CdPbN₂ (space group I4̄2d, no. 122) by LAK -> mean atomic volume 18 Å3/atom
HfZr₂TiO₈ (space group Cmmm, no. 65) by DFT (r2SCAN) -> arithmetic mean of the Voigt and Reuss shear moduli 106.3 GPa, E_VRH 275.3 GPa, isotropic Poisson ratio (VRH) 0.294, longitudinal wave speed cL in a polycrystal 7.723 km/s, shear sound speed (polycrystalline) 4.169 km/s
Cd2ZnTe3 (space group Imm2) by DFT-PBEsol (remark: without LO-TO splitting) -> highest Γ-point phonon frequency 176 cm^-1
ScTi₂InC (space group P4/mmm, no. 123) by DFT-PBEsol -> E_form -0.6 eV/atom